DFT results

formula; system; theory; remark; binding energy E_b of the oxygen 1s level with respect to the vacuum level of the surface without adsorbates (calibrated to one measured line) [eV]; binding energy offset of the oxygen 1s photoemission peak from the substrate's own peak [eV]; ΔBE_initial(O 1s) vs. substrate peak [eV]; ΔBE_final(O 1s) vs. substrate peak [eV]
clean (-111)-oriented monoclinic HfO2 surface; "surface O atom (bonded to 3 Hf, and to Sn of the adsorbate; 0.4 Å below the adsorbate-free surface's top heavy atom) beside intact adsorbed Sn(NMe2)4, areal coverage of 0.76 per square nanometer"; r²SCAN ΔSCF on r²SCAN+rVV10 geometries; its lab check passed, but had no case like this; 535.22; -0.26; -0.10; -0.16